Within PBEsol0, Mg$_2$Zn$_2$Se$_3$Te (P3m1, #156) is found to have a calculated band gap of 2.23 eV.
sulfurous anhydride (SO$_2$) (Aea2, #41) was studied in HSE06+D3, where its maximum first-shell bond length around oxygen equals 1.423 Å.